Calculations on rhombohedral Rh₃InSrBaO₈ [R3m, no. 160] with SevenNet-l3i5 (machine-learned potential) yield a stiffness matrix element C44 of 4.55 GPa, a Γ-point frequency of the computational cell's topmost phonon branch of 545.7 cm⁻¹ and a ν_VRH of 0.423.